Formula & Space group & Theory & Remark & ΔHf [eV/atom] \\
\hline
Ta2NbN3 & P-62c & OFR2 & - & -1.40 \\
Ag2FeInO4 & C2/m & DFT-LDA & doubtful: it includes the strain energy of another functional's geometry & -1.12 \\
PtPdAl2 & Fm-3m & PET-OMAD-S (machine-learned potential) & - & -0.94 \\
NbVP & P-62m & HSE & doubtful: it includes the strain energy of another functional's geometry & -1.05 \\
ordered In0.8Ga0.2As & I-4 & GGA-PBEsol & - & -0.22 \\
Pd5AgTe & P4/mmm & optB88-vdW & - & -0.09 \\
Ag2HgSiSSe3 & Cm & BEEF-vdW & - & -0.25 \\
ordered TiMnAl1.5Ga0.5 & I4mm & r²SCAN & doubtful & -0.39 \\